Simulation summary

Task: estimate the DFT (PBEsol) result for tetragonal Au2Nb3 [I4/mmm].
Answer: electronic DOS in a window of about ±0.4 eV centered on the Fermi energy 0.645 states/eV per atom

Task: estimate the HSE06 hybrid DFT result for the neutral point defect Ca_{Mg} (next to 2 Ca, 3 In and 5 Mg) in triclinic In4Mg7Ca3 [P-1] (calculated in a cell of 28 atoms).
Answer: electronic DOS in a window of about ±0.4 eV centered on the Fermi energy 0.405 states/eV per atom

Task: estimate the DFT (PBEsol) result for a neutral Pt vacancy (next to 6 Ag and 6 Pt) in Pt7Ag5 [C2/m] (36-atom cell).
Answer: electronic DOS in a window of about ±0.4 eV centered on the Fermi energy 0.721 states/eV per atom

Task: estimate the r2SCAN meta-GGA result for hexagonal Ni2Fe3Y [P6/mmm].
Answer: electronic DOS in a window of about ±0.4 eV centered on the Fermi energy 0.784 states/eV per atom, spin polarisation near the Fermi level -60.88 % and highest spin moment of any atom 2.822 μB

Q: What does HSE06 hybrid DFT give for tetragonal Cu4RhMg5 [P4/mmm]?
A: The electronic DOS in a window of about ±0.4 eV centered on the Fermi energy is 0.252 states/eV per atom.

Task: estimate the DFT (PBEsol) result for Sn substituting for S (next to 2 Cu and 2 Ge) in Cu2GeS3 [Imm2] (1 in 15) (remark: doubtful: the average over energy may be far from the value at the Fermi level itself, and can even change the other way).
Answer: electronic DOS in a window of about ±0.4 eV centered on the Fermi energy 0.185 states/eV per atom

Task: estimate the DFT (PBEsol) result for tetragonal CuPt [I41/amd].
Answer: electronic DOS in a window of about ±0.4 eV centered on the Fermi energy 0.858 states/eV per atom

Q: What does vdW-DF3-opt2 give for B20 NiSi [P213]?
A: The electronic DOS in a window of about ±0.4 eV centered on the Fermi energy is 0.353 states/eV per atom.

Task: estimate the SCAN result for Si5C3 [P3m1].
Answer: electronic DOS in a window of about ±0.4 eV centered on the Fermi energy 0.192 states/eV per atom

Q: What does r2SCAN meta-GGA give for the neutral point defect Sc_{Al} in tetragonal AlSc2Y [P4/mmm] (calculated in a cell of 32 atoms)?
A: The electronic DOS in a window of about ±0.4 eV centered on the Fermi energy is 1.209 states/eV per atom.

Task: estimate the TM result for In substituting for Nb in AlB2-type NbB2 [P6/mmm] (1 in 8).
Answer: electronic DOS in a window of about ±0.4 eV centered on the Fermi energy 0.349 states/eV per atom

Task: estimate the r2SCAN+SOC result for N substituting for C (site 5 of 7) in V2Nb3Ta2C7 [R3m] (4.76% N).
Answer: electronic DOS in a window of about ±0.4 eV centered on the Fermi energy 0.418 states/eV per atom

Q: What does DFT (PBEsol) give for tetragonal BiAg4Mg4Sb3 [I4mm]?
A: The electronic DOS in a window of about ±0.4 eV centered on the Fermi energy is 0.189 states/eV per atom, the Γ-point frequency of the computational cell's topmost phonon branch is 216.1 cm-1 and the energy of mixing ΔE_mix (reference states: MgAgBi and MgAgSb, both in space group P4/nmm) is 4.213 meV/atom.

Task: estimate the DFT (PBEsol) result for a neutral Pd-on-Sc antisite in ScCr2Pd9 [P4/mmm] (48-atom cell) (remark: not the ground state).
Answer: electronic DOS in a window of about ±0.4 eV centered on the Fermi energy 1.147 states/eV per atom, spin polarisation near the Fermi level 37.96 % and highest spin moment of any atom 2.885 μB

Task: estimate the DFT-LDA result for the neutral point defect Ag_{Zr} in tetragonal Al2AgZr2 [P4/mbm] (calculated in a cell of 40 atoms).
Answer: electronic DOS in a window of about ±0.4 eV centered on the Fermi energy 0.552 states/eV per atom

Q: What does r2SCAN+D3(BJ) give for As substituting for Te (site 1 of 4) in ZrSeTe [Cm] (1 in 12)?
A: The electronic DOS in a window of about ±0.4 eV centered on the Fermi energy is 0.167 states/eV per atom.

Q: What does DFT-LDA give for the point defect Nb_{Ru} in orthorhombic RuB2 (1 in every 8 substituted)?
A: The electronic DOS in a window of about ±0.4 eV centered on the Fermi energy is 0.216 states/eV per atom.

Q: What does vdW-DF2 give for the point defect Zr_{Nb} in tetragonal Al2Co4NbTi [P-4m2] (1 in every 4 substituted)?
A: The electronic DOS in a window of about ±0.4 eV centered on the Fermi energy is 0.830 states/eV per atom.

Q: What does r2SCAN+SOC give for the neutral point defect Sn_{Zn} in tetragonal Sn4ZnRu [I4/mcm] (calculated in a cell of 24 atoms)?
A: The electronic DOS in a window of about ±0.4 eV centered on the Fermi energy is 0.375 states/eV per atom.

Q: What does optB88-vdW give for the point defect In_{Au} (next to 10 Au and 2 Sn) in zeta′-SnAu5 (1 in every 20 substituted) (remark: doubtful)?
A: The electronic DOS in a window of about ±0.4 eV centered on the Fermi energy is 0.257 states/eV per atom.

Q: What does r2SCAN meta-GGA give for the point defect Sb_{Si} (site 2 of 3) in orthorhombic Ir3RuY2Si4 [C222] (1 in every 12 substituted)?
A: The electronic DOS in a window of about ±0.4 eV centered on the Fermi energy is 0.431 states/eV per atom.

Task: estimate the TM result for the point defect Sb_{Bi} in triclinic MnBi2Pd3O8 [P-1] (1 in every 4 substituted).
Answer: electronic DOS in a window of about ±0.4 eV centered on the Fermi energy 0.205 states/eV per atom, spin polarisation near the Fermi level -28.86 %, net spin magnetisation per cell 5.62 μB and highest spin moment of any atom 2.650 μB

Task: estimate the r2SCAN meta-GGA result for Ta4CrRh [P2/m].
Answer: electronic DOS in a window of about ±0.4 eV centered on the Fermi energy 0.595 states/eV per atom

Task: estimate the WC result for cubic Cu2YMg [Fm-3m] (remark: doubtful: the k-mesh, or the interpolation on it, may be too coarse).
Answer: electronic DOS in a window of about ±0.4 eV centered on the Fermi energy 0.690 states/eV per atom

Q: What does HISS give for a neutral In vacancy (next to 8 Hf and 4 In) in Hf5In3 [Cmmm] (32-atom cell)?
A: The electronic DOS in a window of about ±0.4 eV centered on the Fermi energy is 0.581 states/eV per atom.

Q: What does HSE06 hybrid DFT give for a neutral Si vacancy (4-fold site) in La2Ni4GeSi3 [P-4m2] (30-atom cell)?
A: The electronic DOS in a window of about ±0.4 eV centered on the Fermi energy is 0.496 states/eV per atom.

Task: estimate the r2SCAN meta-GGA result for the neutral point defect C_{i} in tetragonal Pt9MnZr2 [P4/mmm] (calculated in a cell of 24 atoms).
Answer: electronic DOS in a window of about ±0.4 eV centered on the Fermi energy 0.326 states/eV per atom, spin polarisation near the Fermi level 4.96 %, net spin magnetisation per cell 8.82 μB and highest spin moment of any atom 4.369 μB

Q: What does optB88-vdW give for the neutral point defect In_{Au} in cubic SnInAu [F-43m] (calculated in a cell of 24 atoms) (remark: doubtful)?
A: The electronic DOS in a window of about ±0.4 eV centered on the Fermi energy is 0.382 states/eV per atom.

Task: estimate the DFT-LDA result for monoclinic Ge2Si3C2 [Cm].
Answer: electronic DOS in a window of about ±0.4 eV centered on the Fermi energy 0.142 states/eV per atom

Q: What does OFR2 give for Ca4Pd2Au [R-3m]?
A: The electronic DOS in a window of about ±0.4 eV centered on the Fermi energy is 0.506 states/eV per atom.

Q: What does DFT-LDA give for the neutral point defect Mn_{Li} (site 1 of 2) in monoclinic ZrMnLi2Se4 [P2/m] (calculated in a cell of 32 atoms) (remark: not the ground state)?
A: The electronic DOS in a window of about ±0.4 eV centered on the Fermi energy is 0.239 states/eV per atom, the spin polarisation near the Fermi level is 5.13 %, the net spin magnetisation per cell is 24.16 μB and the highest spin moment of any atom is 4.426 μB.

Task: estimate the r2SCAN+rVV10 result for the point defect Li_{V} in B2 RuV [Pm-3m] (1 in every 16 substituted).
Answer: electronic DOS in a window of about ±0.4 eV centered on the Fermi energy 1.205 states/eV per atom